Compound & Case & Method & Remark & Shortest Bi–O separation, defect charge +2 [angstrom] & off-center displacement of Bi (charge state +2) [angstrom] \\
\hline
LiNbO3-type TaLiO₃ & Bi_{Ta} & DFT-HSE06 & this charge state isn't settled & 2.00 & 0.21 \\